Simulation summary

1. Sr₁₀Si₆F in I4̄2m: r²SCAN elastic stiffness constant C11 71.7 GPa, elastic stiffness constant C12 18.0 GPa, elastic stiffness constant C13 22.5 GPa, elastic stiffness constant C33 52.2 GPa, elastic stiffness constant C44 28.7 GPa, elastic stiffness constant C66 28.7 GPa